crystal, space group, system, functional, remark, result
Hg5S2Te3(100) slab, "I-4m2, no. 119", d_slab = 8.9 Å, DFT (r2SCAN), "doubtful: the cells may differ in a second way, such as a distortion that only some of them made, so their differences needn't come from the stated change", electron affinity 4.6 eV
CsNa2F3(010) slab, "Immm, no. 71", d_slab = 9.1 Å, HSE12s, -, ionization potential 7.9 eV
Ti5NbAl6, Immm, "(001) surface, 11.9 Å film", r2SCAN+SOC, -, calculated band gap 0.0 eV
Al5Ga3P2Sb6, "Pm, no. 6", -, DFT (LDA), doubtful: it includes the strain energy of another functional's geometry, formation energy -0.2 eV/atom
SrTeF6, C2/m, "(100) surface, 4.5 Å film", TASK, -, ionization potential 6.5 eV
Nb3SnS6, "P6322, no. 182", -, DFT (LDA), -, density of states within about 0.4 eV of the Fermi level 0.344 states/eV per atom
ZrTeS4, "C2/m, no. 12", "free-standing 2D crystal, N = 2 layers", rVV10, -, ionization potential 6.2 eV
Gd2Ge2O7, C2/m, "N substituting for O (site 3 of 3), 1 in 21", DFT (r2SCAN), -, net spin moment of the cell 43 μB; largest spin moment on one atom 6.924 μB
MAX-phase V2GaC, -, "Ir_Ga defect, substituted fraction x = 1/8", vdW-DF, doubtful: it includes the strain energy of another functional's geometry, substitution energy 0.0 eV
FeCoSb4, "P2/m, no. 10", "neutral Fe_Co defect, periodic cell with 24 atoms", DFT (PBEsol), -, mean outward shift of the defect site's first shell of neighbours -0.002 Å; largest shift of a host atom 0.031 Å
SnBiSbTe4, -, "neutral Sn_Sb defect in a sheet, 28-atom supercell, elemental reference states", BLYP, doubtful: it includes the strain energy of another functional's geometry, formation energy 0.0 eV
delta′-niobium mononitride, -, "Hf_Nb defect, substituted fraction x = 1/18", r2SCAN+rVV10, -, density of states within about 0.4 eV of the Fermi level 0.227 states/eV per atom
NiAgCu2, R3m, -, DFT (PBEsol), -, formation energy 0.1 eV/atom
NiAgCu4, P-3m1, -, DFT (r2SCAN), -, density of states within about 0.2 eV of the Fermi level 0.416 states/eV per atom; spin polarisation near the Fermi level -21.87 %; largest spin moment on one atom 0.403 μB
WMo5Al2, P-4m2, "Mn substituting for W, 1 in 4", r2SCAN+rVV10, -, density of states within about 0.4 eV of the Fermi level 0.453 states/eV per atom
Ag2CuAl4, "Imm2, no. 44", -, DFT (r2SCAN), -, lattice constant a 2.815 Å; lattice constant b 3.863 Å; lattice constant c 19.96 Å; density 5.924 g/cm³; mean distance to the nearest neighbour 2.718 Å; shortest distance between two atoms 2.650 Å